r2SCAN+U run on LiMg3MoO5 (P2, No. 3) finished: net moment = 0.00 μB per atom
GGA-PBE run on CeZr2Si2C (P4/mmm, No. 123) finished: theoretical band gap = 0.00 eV
r²SCAN run on CuSiS (P-3m1, No. 164) finished: volume = 17.8 Å³ per atom
r2SCAN+rVV10 run on CsAgCu2Te2 (P-1, No. 2) finished: energy of formation = -0.44 eV per atom
r2SCAN+U run on Mn2V4O13 (C2) finished: energy of formation = -2.19 eV per atom
r²SCAN run on HfNi2Si2 (I4/mmm, No. 139) finished: net moment = 0.00 μB per atom
r²SCAN run on C15 CaPt2 (Fd-3m) finished: volume = 18.7 Å³ per atom
GGA-PBE run on CePt3 (Pm-3m, No. 221) finished: bulk modulus = 172 GPa
r2SCAN+DMFT on the frontier bands at 600 K, paramagnetic run on TiSeI (P21/m, No. 11), bands: r2scan, kelvin: 600 finished: paramagnet's gap by DMFT on the frontier bands = 0.0 eV, mass enhancement by DMFT on the frontier bands = 1.4, paramagnet's lasting local moment along one axis by DMFT on the frontier bands = 0.3 μB
r2SCAN+rVV10 run on Os2Pt2H (P-3m1, No. 164) finished: volume = 12.7 Å³ per atom
r2SCAN+rVV10 run on Cs3Pb2Br7 (I4/mmm) finished: theoretical band gap = 2.31 eV
r²SCAN run on ScMnCo4 (P63mc, No. 186) finished: volume = 13.0 Å³ per atom